MgMnPtO6 (space group P-31c) by DFT-r2SCAN => formation energy from the elements -1.37 eV per atom
NbAu (space group Cmme) by DFT-r2SCAN => formation energy from the elements -0.14 eV per atom
Rb2Hg3Se4 (space group Ibam) by r²SCAN+rVV10 => formation energy from the elements -0.71 eV per atom
PbGe2I6 (space group R-3m) by r²SCAN+rVV10 => formation energy from the elements -0.44 eV per atom
Ba2Pt4AgAs3 (space group P-4m2) by DFT-r2SCAN => formation energy from the elements -0.73 eV per atom
Li3Er3SnS8 (space group R-3m) by DFT-r2SCAN => formation energy from the elements -1.79 eV per atom
YTiP (space group Pnma) by DFT-r2SCAN => formation energy from the elements -1.19 eV per atom
TaNb6Mo5 (space group Cmmm) by DFT-r2SCAN => formation energy from the elements -0.10 eV per atom